Simulation summary

[r²SCAN+rVV10] amorphous hydrogenated silicon carbonitride (a-SiCN:H) containing 39 at.% hydrogen (Si₃₆N₂₂C₂₈H₅₄ model), reaction Si-N + HF → Si-F + H-N of one molecule with one Si-N bond, at one 1.77 Å bond picked for a low transition state, with the attacked Si bonded to 1 H and 3 N, and the leaving N to 1 H and 2 Si at angles of 114° and 126° to the bond, with the molecule beside it, before it reacts (remark: the glass is a bond-switching model): Bader atomic charge Q of the attacked silicon centre = 2.96 e, Bader effective charge of the departing N atom = -1.90 e, atoms-in-molecules (AIM) net charge of the molecule's fluorine = -0.81 e, Bader charge on the transferred H atom = 0.70 e
[r²SCAN+rVV10] amorphous hydrogenated silicon carbonitride (a-SiCN:H) containing 21 at.% hydrogen (Si₄₆N₃₂C₂₆H₂₈ model), reaction Si-H + NH3 → Si-NH2 + H2 of one molecule with one Si-H bond, at one 1.49 Å bond picked as typical, with the attacked Si bonded to 1 H, 1 N and 2 C, and the leaving H to 1 Si, with the molecule beside it, before it reacts (remark: the glass is a bond-switching model; other bonds change too): Bader atomic charge Q of the attacked silicon centre = 2.84 e, Bader effective charge of the departing H atom = -0.69 e, atoms-in-molecules (AIM) net charge of the molecule's nitrogen = -1.26 e, Bader charge on the transferred H atom = 0.40 e
[r²SCAN+rVV10] Si-rich a-SiN:H with 13 at.% H (Si₅₂N₅₆H₁₆ model), reaction Si-N + H2O → Si-OH + H-N of one molecule with one Si-N bond, at one 1.75 Å bond picked as typical, with the attacked Si bonded to 1 H and 3 N, and the leaving N to 3 Si at angles of 108° and 125° to the bond, before the molecule comes (remark: the glass is a bond-switching model): Bader atomic charge Q of the attacked silicon centre = 3.00 e, Bader effective charge of the departing N atom = -2.33 e
[r²SCAN+rVV10] SiO₂ in the amorphous state, reaction Si-O + H2S → Si-SH + H-O of one molecule with one Si-O bond, molecule alongside, prior to cleavage of one 1.63 Å bond chosen for its low-lying saddle point, between the attacked Si (bonded to 4 O) and the leaving O (bonded to 2 Si, angle at O 117°) (remark: a learned potential made the glass): Bader atomic charge Q of the attacked silicon centre = 3.25 e, Bader effective charge of the departing O atom = -1.62 e, atoms-in-molecules (AIM) net charge of the molecule's sulfur = 0.09 e, Bader charge on the transferred H atom = -0.03 e
[r²SCAN+rVV10] organosilicate glass (SiCOH) with two methyl groups to three Si (modelled as Si27C18O45H54), reaction Si-CH3 + CH3OH → Si-OCH3 + CH4 of one molecule with one Si-CH3 bond, at one 1.84 Å bond picked for a low transition state and for a low product, with the attacked Si bonded to 3 O and 1 C, and the leaving C to 3 H and 1 Si at angles of 109°, 112° and 112° to the bond, at the transition state (remark: the glass is a bond-switching model): Bader atomic charge Q of the attacked silicon centre = 3.20 e, Bader effective charge of the departing C atom = -0.58 e, atoms-in-molecules (AIM) net charge of the molecule's oxygen = -1.33 e, Bader charge on the transferred H atom = 0.56 e
[r²SCAN+rVV10] amorphous silicon oxyfluoride (SiOF) whose F atomic fraction is 7% (represented by Si₃₆F₈O₆₈), reaction Si-O + NH3 → Si-NH2 + H-O of one molecule with one Si-O bond, final state, one representative site with initial d(Si–O) = 1.62 Å and ∠Si–O–Si = 141°, attacked Si neighbors 4 O, leaving O neighbors 2 Si (remark: the glass is a bond-switching model): Bader atomic charge Q of the attacked silicon centre = 3.22 e, Bader effective charge of the departing O atom = -1.49 e, atoms-in-molecules (AIM) net charge of the molecule's nitrogen = -1.62 e, Bader charge on the transferred H atom = 0.64 e
[r²SCAN+rVV10] amorphous organosilicate dielectric (SiCOH) with a CH₂ bridge fraction of 0.25 (model composition Si₃₂C₁₆O₄₈H₃₂), reaction Si-C + HF → Si-F + H-C of one molecule with one Si-C bond, product formed by breaking one 1.86 Å Si-C bond singled out for a low TS, attacked Si center bearing 2 O and 2 C, outgoing C attached to 2 H and 2 Si with its other bonds 105°, 106° and 126° from the one that breaks (remark: the glass is a bond-switching model): Bader atomic charge Q of the attacked silicon centre = 3.16 e, Bader effective charge of the departing C atom = -0.73 e, atoms-in-molecules (AIM) net charge of the molecule's fluorine = -0.86 e, Bader charge on the transferred H atom = 0.05 e
[r²SCAN+rVV10] low-k organosilicate glass (SiCOH) with a 1:1 CH3:Si ratio (Si₂₂C₂₂O₃₃H₆₆ supercell), reaction Si-O + NH3 → Si-NH2 + H-O of one molecule with one Si-O bond, at one 1.63 Å bond picked as typical, with the attacked Si bonded to 3 O and 1 C, and the leaving O to 2 Si at an angle of 148° to the bond, before the molecule comes (remark: the glass is a bond-switching model): Bader atomic charge Q of the attacked silicon centre = 3.15 e, Bader effective charge of the departing O atom = -1.65 e
[r²SCAN+rVV10] amorphous Si₂₈B₂₄N₅₄C₈H₁₀ cell representing SiBCN with 8 at.% H, reaction Si-C + H2O → Si-OH + H-C of one molecule with one Si-C bond, transition state for one representative 1.9 Å Si–C bond, attacked Si coordinated by 2 N and 2 C, leaving C by 2 B and 2 Si at 95°, 115° and 130° to that bond (remark: the glass is a bond-switching model; other bonds change too; the attacked bond doesn't fully break): Bader atomic charge Q of the attacked silicon centre = 2.94 e, Bader effective charge of the departing C atom = -2.42 e, atoms-in-molecules (AIM) net charge of the molecule's oxygen = -1.41 e, Bader charge on the transferred H atom = 0.36 e
[r²SCAN+rVV10] Al₂SiO₅ in the amorphous state, reaction Si-O + H2O → Si-OH + H-O of one molecule with one Si-O bond, final state, one representative site with initial d(Si–O) = 1.61 Å and ∠Si–O–Si = 144°, attacked Si neighbors 4 O, leaving O neighbors 2 Si (remark: a learned potential made the glass): Bader atomic charge Q of the attacked silicon centre = 3.23 e, Bader effective charge of the departing O atom = -1.49 e, atoms-in-molecules (AIM) net charge of the molecule's oxygen = -1.48 e, Bader charge on the transferred H atom = 0.66 e
[r²SCAN+rVV10] Si₄₂C₁₀O₆₄ model of amorphous silicon oxycarbide containing 9 at.% carbon and no hydrogen, reaction Si-O + HF → Si-F + H-O of one molecule with one Si-O bond, at the saddle point for cleaving one typical 1.6 Å bond of a 131° Si–O–Si bridge, attacked Si center with 3 O and 1 C ligands, leaving O linked to 2 Si (remark: the glass is a bond-switching model; the attacked bond doesn't fully break; a higher saddle may lie on the way): Bader atomic charge Q of the attacked silicon centre = 3.12 e, Bader effective charge of the departing O atom = -1.53 e, atoms-in-molecules (AIM) net charge of the molecule's fluorine = -0.84 e, Bader charge on the transferred H atom = 0.69 e
[r²SCAN+rVV10] SiOₓ (amorphous, x = 1.75, cell formula Si₄₀O₇₀), reaction Si-O + HF → Si-F + H-O of one molecule with one Si-O bond, at the top of the reaction barrier for one typical 1.62 Å bond, first shell of attacked Si: 4 O, of departing O: 2 Si, starting angle at O 135° (remark: the glass is a bond-switching model; the attacked bond doesn't fully break; a higher saddle may lie on the way): Bader atomic charge Q of the attacked silicon centre = 3.26 e, Bader effective charge of the departing O atom = -1.54 e, atoms-in-molecules (AIM) net charge of the molecule's fluorine = -0.82 e, Bader charge on the transferred H atom = 0.68 e
[r²SCAN+rVV10] MgSiO₃ in the amorphous state, reaction Si-O + H2O → Si-OH + H-O of one molecule with one Si-O bond, at one 1.6 Å bond picked for a low transition state, with the attacked Si bonded to 4 O, and the leaving O to 1 Si and 3 Mg at angles of 116°, 118° and 139° to the bond, in the product (remark: a learned potential made the glass; other bonds change too; the attacked bond doesn't fully break): Bader atomic charge Q of the attacked silicon centre = 3.23 e, Bader effective charge of the departing O atom = -1.55 e, atoms-in-molecules (AIM) net charge of the molecule's oxygen = -1.44 e, Bader charge on the transferred H atom = 0.64 e
[r²SCAN+rVV10] Si₄₀C₄₄H₆₀ model of a-SiC:H at 42 at% H, reaction Si-CH3 + HF → Si-F + CH4 of one molecule with one Si-CH3 bond, at one 1.88 Å bond picked as typical, with the attacked Si bonded to 4 C, and the leaving C to 3 H and 1 Si at angles of 106°, 108° and 120° to the bond, at the transition state (remark: the glass is a bond-switching model): Bader atomic charge Q of the attacked silicon centre = 2.70 e, Bader effective charge of the departing C atom = -0.44 e, atoms-in-molecules (AIM) net charge of the molecule's fluorine = -0.78 e, Bader charge on the transferred H atom = 0.33 e
[r²SCAN+rVV10] amorphous Si₄₀O₄₀N₁₈C₁₀H₁₄ cell representing SiOCN with 11 at.% H, reaction Si-N + H2 → Si-H + H-N of one molecule with one Si-N bond, at one 1.73 Å bond picked for a low transition state, with the attacked Si bonded to 2 O, 1 N and 1 C, and the leaving N to 3 Si at angles of 107° and 135° to the bond, before the molecule comes (remark: the glass is a bond-switching model): Bader atomic charge Q of the attacked silicon centre = 3.07 e, Bader effective charge of the departing N atom = -2.31 e
[r²SCAN+rVV10] amorphous Hf2Si2O5N2, reaction Si-N + NH3 → Si-NH2 + H-N of one molecule with one Si-N bond, at one 1.78 Å bond picked for a low transition state, with the attacked Si bonded to 2 O and 2 N, and the leaving N to 1 Si and 3 Hf at angles of 98°, 112° and 136° to the bond, before the molecule comes (remark: a learned potential made the glass): Bader atomic charge Q of the attacked silicon centre = 3.15 e, Bader effective charge of the departing N atom = -1.98 e
[r²SCAN+rVV10] OH-containing amorphous SiO₂ (OH/Si molar ratio 1/6, cell composition Si₃₆O₇₅H₆), reaction Si-O + H2O → Si-OH + H-O of one molecule with one Si-O bond, at one 1.62 Å bond picked for a low product, with the attacked Si bonded to 4 O, and the leaving O to 2 Si at an angle of 152° to the bond, before the molecule comes (remark: the glass is a bond-switching model): Bader atomic charge Q of the attacked silicon centre = 3.27 e, Bader effective charge of the departing O atom = -1.64 e
[r²SCAN+rVV10] Si₄O₅N₂ in the amorphous state, reaction Si-N + HF → Si-F + H-N of one molecule with one Si-N bond, product state for one 1.62 Å Si–N bond chosen for a low-energy transition state, attacked Si bonded to 4 N, leaving N bonded to 2 Si with a bond angle of 142° (remark: a learned potential made the glass; the attacked bond doesn't fully break): Bader atomic charge Q of the attacked silicon centre = 3.15 e, Bader effective charge of the departing N atom = -1.95 e, atoms-in-molecules (AIM) net charge of the molecule's fluorine = -0.86 e, Bader charge on the transferred H atom = 0.44 e
[r²SCAN+rVV10] a-Si:H supercell of composition H₁₂Si₁₀₈ (hydrogen atomic fraction 10%), reaction Si-Si + H2 → Si-H + H-Si of one molecule with one Si-Si bond, at one 2.34 Å bond picked for a low transition state, with the attacked Si bonded to 4 Si, and the leaving Si to 4 Si at angles of 93°, 104° and 139° to the bond, at the transition state (remark: a learned potential made the glass; other bonds change too; the highest of 3 saddles): Bader atomic charge Q of the attacked silicon centre = -0.03 e, Bader effective charge of the departing Si atom = 0.39 e, Bader charge of the molecule's attacking hydrogen = -0.28 e, Bader charge on the transferred H atom = -0.22 e